Hf3TaS5Te3 [P3m1] by HSE -> density of electronic states g(E) within roughly 0.4 eV on either side of the Fermi level 0.258 states/eV per atom
Y2MnAl4Ge2 [I4/mmm] by optPBE-vdW -> enthalpy of formation -0.54 eV/atom
V4Mn3Ru [Pmmm] by GGA-PBEsol -> average volume per atom 11.9 Å3/atom
ZnTe [P6422], -3.6% biaxial strain in the (11-20) plane by r²SCAN -> electron effective mass 0.09 m_e [experimental value: unstrained ZnTe (F-43m): electron mass 0.124 m_e]
HfS3 [Cmcm], under biaxial strain of +1% in the (010) plane by HSE06+D3 -> longest S–neighbour distance in the first coordination sphere 2.714 Å, out-of-plane strain normal to (010) -0.455 %
ordered Hg0.5Zn0.5S [P63mc], at the lattice parameters of HgZnSe2 by PET-OMat-S (machine-learned potential) (remark: without LO-TO splitting) -> highest optical phonon frequency at Γ 256 cm^-1
Pb4BiSbBr2 [P-1] by SevenNet-l3i5 (machine-learned potential) -> enthalpy of formation -0.33 eV/atom
C14H8S2 [P21/c] by HSE06+D3(BJ) (remark: doubtful) -> harmonic average of the effective mass of holes over crystal directions 2.694 m_e